DFT results

With harmonic transition-state theory on optB88-vdW//rev-vdW-DF2, we obtain for the reaction Rh(CH2CHCHCH2)* + O* → Rh* + CH2CHCHCH2O* on Rh(111) (remark: the same calculation in rev-vdW-DF2 missed its lab check on barriers; the saddle is only one stage's, and another may be higher; DFT didn't follow the whole path) a common logarithm of the rate constant of the forward reaction in s⁻¹ per site, at 200 °C and unit coverages of -3.2, a common logarithm of the rate constant of the forward reaction in s⁻¹ per site, at 300 °C and unit coverages of -0.5, a common logarithm of the rate constant of the forward reaction in s⁻¹ per site, at 400 °C and unit coverages of 1.4 and a log10 of the site-normalized backward rate constant in s⁻¹ at unit coverages, 300 °C of 6.7.

Calculations on the bcc-Mo Σ17(530)[001] STGB (solute: S) (interstitial, 3.46 solute atoms per nm²) with PBEsol + Landauer transport (remark: the same calculation in r2SCAN missed its lab check on pure metals' clean boundaries; the solute changed the boundary's structure; may not be converged) yield a segregation-induced change in GB specific resistance of 0.128 fΩ m², a Sharvin-corrected specific resistance of 0.939 fΩ m², a mean electron reflection probability of 53.7 % and a Landauer conductance per unit cross-sectional area of 0.5721 ×10¹⁵ S/m².

With PBE0-D3(BJ)/SMD//B3LYP-D4, we obtain for the reaction HCl + Sn(OH)3(OGa(OH)2(H2O)) → GaCl(OH)2(H2O) + Sn(OH)4 in aqueous solution (undissociated molecules at 1 mol/L in pure water, no explicit solvent) (remark: checked against only a few measurements) a ΔG_rxn at 25 °C of -67.7 kJ/mol.

With scalar-relativistic r2SCAN, we obtain for the Xe + Ta system (two neutral atoms in free space) (lowest electronic state found, the interaction energy over the bare nuclei's repulsion) (remark: not checked against measurements; lacks spin-orbit coupling, which matters here) a Coulomb screening function at an internuclear distance of 3.25 Å of 2.46e-06 and a Coulomb screening function at an internuclear distance of 3.5 Å of 5.08e-07.

Calculations on the splitting of surface-bound Mo(NH3)F3 into surface-bound Mo(NH3)F2 and one fluorine adatom on the (001) face of beta-Mo2N terminated by molybdenum and nitrogen with RPBE//rev-vdW-DF2 yield a transition-state energy relative to the adsorbed reactant of 0.31 eV.

With DFT-HSE06, we obtain for a molybdenum-on-aluminum substitution (Mo_Al) in magnesium aluminate spinel a highest stable charge state of 3 e and a lowest thermodynamically stable charge state of -1 e.

With HSE06 on r2SCAN geometries, we obtain for InP (F-43m) with Sn on 3.7% of the In sites (7.3×10²⁰ cm⁻³) (periodic array of neutral dopants, at the undoped r2SCAN+rVV10 lattice, no spin-orbit coupling) (remark: not checked against measurements; one dopant per cell can't show mixed charge states) a number of free electrons donated by each dopant atom of 1.

Calculations on an extra Li atom in amorphous ZrSiO4 (Fermi level at mid-gap) with DFT-r2SCAN (remark: not checked against measurements; a learned potential made the glass) yield a most stable charge state of 1 e.

Calculations on grain-boundary diffusion of Cu along the (11-21)[1-100] symmetric tilt boundary of hcp Ru with DFT-r2SCAN (remark: this method missed its lab check) yield an energy barrier for migration along [1-100] of the pair formed by Cu on a Ru site and a Ru vacancy of 1.39 eV and an energy barrier for migration along [11-2-6] of the pair formed by Cu on a Ru site and a Ru vacancy of 1.39 eV.

With LAK, we obtain for Pd2Tl [Pnma, no. 62] (r2SCAN structure, axes b < a < c) a ballistic conductance per unit area across the (001) plane of 0.598 ×10¹⁵ S/m², a ballistic conductance per unit area across the (100) plane of 0.337 ×10¹⁵ S/m², a ballistic conductance per unit area across the (010) plane of 0.516 ×10¹⁵ S/m², a ballistic conductance per unit area across the (110) plane of 0.469 ×10¹⁵ S/m², a ballistic conductance per unit area across the (101) plane of 0.436 ×10¹⁵ S/m² and a ballistic conductance per unit area across the (011) plane of 0.579 ×10¹⁵ S/m².

Calculations on an O atom (bonded to 3 In and 1 Zn; 3.92 Å from the defect) at an O vacancy holding one H (charge +1; as H on metal; the missing O was bonded to 1 In and 3 Zn; nearest metals Zn at 1.9 Å, Zn at 2.0 Å, Zn at 2.2 Å, In at 2.4 Å and Zn at 3.0 Å) in amorphous indium zinc oxide with an atomic In:Zn ratio of 1:1 with LAK on r2SCAN geometries (remark: such values missed their lab check; a learned potential made the glass) yield an oxygen-17 quadrupolar coupling C_Q of 2.01 MHz.

With r2SCAN+rVV10, we obtain for SiH2(NEt2)2 adsorbed on TiN(111), with a full layer of O in the places of the next N, and H on one O in three (coverage 0.62 per nm², reacted: SiC8H24N2 (with H2 from the surface, on O)) (remark: not checked against measurements; an idealized termination; other products may be lower) a reactive adsorption energy from the gas (negative if exothermic) of -2.16 eV.

With rev-vdW-DF2//r2SCAN+rVV10, we obtain for the reaction HF(g) → HF(surface, split or whole) on rearranged F-containing amorphous HfO2 after adsorption of 3.3 HF/nm² (1.20 nm² cell) (remark: not checked against measurements; a rebuilt layer, which a real surface needn't reach; one patch of a glass that a learned potential made) a cumulative average reaction energy up to this coverage, starting from zero of -1.24 eV and a mean ΔE_rxn from 1.7 nm⁻² up to this coverage of -1.27 eV.

With RPBE ΔSCF on r2SCAN+rVV10 geometries, we obtain for a C atom (bonded to 3 H and Al, and to Ru of the surface) of intact adsorbed AlMe2Cl on bare RuAl(110) (coverage 1.00 per nm²) (remark: not checked against measurements; at best metastable, as a reacted form is lower) a C 1s CLS (reference: C bonded to 3 H and Al in AlMe2Cl gas, WF of the adsorbate-free surface added) of -1.50 eV.

With DLPNO-CCSD(T)/CBS//B3LYP-D4 plus ωB97M-V/SMD solvation, we obtain for the aqueous reaction of HF with B(OH)2-OSi(OH)3 (a model cluster for borosilicate glass) that breaks the B–O bond (3 further explicit waters, etchant at 1 mol/L, associative path) (remark: this method missed its lab check) a Gibbs free energy of association of the separated reactants into the reactant complex at 25 °C of 18.2 kJ/mol, an activation free energy ΔG‡ from the isolated reactants to TS1 at 25 °C (H transfer with formation of the B-F bond) of 60.1 kJ/mol, a G(first intermediate, adduct) − G(separated reactants) at 25 °C of 28.9 kJ/mol, a ΔG of the second intermediate vs. separated reactants (adduct, 25 °C) of 38.2 kJ/mol, a ΔG‡ for B-O bond cleavage via TS3 measured from the separated reactants at 25 °C of 43.3 kJ/mol and a Gibbs free energy change from the separated reactants to the product complex at 25 °C of 11.4 kJ/mol.

Calculations on the gas-phase dissociative ionization e⁻ + SiClBrI → SiClBr + I⁺ + 2 e⁻ with B2GP-PLYP-D3(BJ)//ωB97X-D3(BJ) (remark: not checked against measurements) yield an E_th (thermochemical, 0 K) of 11.75 eV.